With r2SCAN, we obtain for Y2ScNiCu2Al3 in Amm2, #38 a volume per atom of 17.9 A^3/atom.
Calculations on LiBaClF2 in Cmcm, #63 with r2SCAN yield a volume per atom of 18.0 A^3/atom.
With r²SCAN+rVV10, we obtain for Tl5Sn3Br12 in P-62m a volume per atom of 33.9 A^3/atom.
With r2SCAN, we obtain for Ba2AgIn7 in P-4m2, #115 a volume per atom of 29.3 A^3/atom.
With r2SCAN, we obtain for Y2RhAuGa4 in Amm2 a volume per atom of 18.5 A^3/atom.
Calculations on Ca3Pt3Cu in Cmcm, #63 with r2SCAN yield a volume per atom of 21.3 A^3/atom.
Calculations on DyHoGeCl2 in P3m1, #156 with r²SCAN+rVV10 yield a volume per atom of 25.8 A^3/atom.
Calculations on La5AlSi2O13 in Pm, #6 with r2SCAN yield a volume per atom of 14.2 A^3/atom.
Calculations on TiFeCo4 in F-43m, #216 with r2SCAN yield a volume per atom of 12.0 A^3/atom.
Calculations on LaPd2F8 in C2/m, #12 with r2SCAN yield a volume per atom of 14.9 A^3/atom.
With r²SCAN+U, we obtain for Tl2Cd3PuF12 in R-3m a volume per atom of 20.8 A^3/atom.
With r²SCAN+rVV10, we obtain for ordered Cs0.25Rb0.75Cl in Pm-3m, #221 a volume per atom of 37.0 A^3/atom.